Calculations on V2Al3 (P-1) with PBEsol yield a mean atomic volume of 14.2 Å³ per atom.
With PET-OMat-S (machine-learned potential), we obtain for tetragonal ordered Sc$_{0.5}$Ga$_{0.25}$Al$_{0.25}$N (I$\bar{4}$) a mean atomic volume of 12.8 Å³ per atom.
Calculations on Ru2Al3 (I4/mmm) (-4.5% biaxial strain in the (110) plane, other dimensions held) with HSE06 (remark: without LO-TO splitting) yield a maximum zone-center phonon frequency (no LO-TO splitting) of 484 1/cm.
With PBEsol, we obtain for NaAlS2 (P-3m1) a C$_{33}$ of 116.7 GPa, a C$_{44}$ of 28.48 GPa, a Poisson's ratio (Voigt–Reuss–Hill average) of 0.242, an aggregate compressional wave velocity V$_P$ of 6.580 km s⁻¹, an aggregate shear-wave velocity V$_S$ of 3.841 km s⁻¹ and a Debye characteristic temperature from elastic data of 485.4 K.
With PBEsol, we obtain for Ti4RhCu (P4/mmm) a mean atomic volume of 14.9 Å³ per atom.
With vdW-DF2, we obtain for cubic AlNb (Fd$\bar{3}$m) (constrained to the WAl lattice) a computed bandgap energy of 0.00 eV.
Calculations on orthorhombic BiAlO$_4$ (Cmmm) with HSE06 yield a computed bandgap energy of 1.70 eV.
With r2SCANh, we obtain for monoclinic SrBa$_2$B$_2$O$_6$ (C2/m) a computed bandgap energy of 5.08 eV.